First-principles data

Calculations on Al(CH₃)F₂ adsorbed on the Mo (110) facet with rev-vdW-DF2 (remark: this method missed its lab check on binding energies; some starts fell apart, so it may be short-lived) yield a harmonic free energy of adsorption at 10 Pa (200 °C) of -0.51 eV, a harmonic free energy of adsorption at 10 Pa (300 °C) of -0.25 eV and a harmonic free energy of adsorption at 10 Pa (400 °C) of 0.00 eV.